{"compound": "the reaction Al(CH3)Cl* → AlCl* + CH3* on Ni(111)", "method": "harmonic transition-state theory on r2SCAN+rVV10//rev-vdW-DF2", "remark": "the same calculation in rev-vdW-DF2 missed its lab check on barriers", "base-10 logarithm of the forward reaction rate constant in s⁻¹ at 200 °C": 8.0, "base-10 logarithm of the forward reaction rate constant in s⁻¹ at 300 °C": 8.6, "base-10 logarithm of the forward reaction rate constant in s⁻¹ at 400 °C": 9.1, "300 °C reverse rate constant per site at unit coverages, log10(k/s⁻¹)": 8.0}
{"compound": "reaction ScI* + H* → Sc* + HI* on Al/Sc-terminated Al₃Sc(111)", "method": "harmonic transition-state theory on RPBE//rev-vdW-DF2", "remark": "no saddle, and the path may rise further", "log₁₀(k1/s⁻¹), forward step, per site with θ = 1 for each adsorbed reactant, T = 200 °C": -13.8, "log₁₀(k1/s⁻¹), forward step, per site with θ = 1 for each adsorbed reactant, T = 300 °C": -8.8, "log₁₀(k1/s⁻¹), forward step, per site with θ = 1 for each adsorbed reactant, T = 400 °C": -5.3}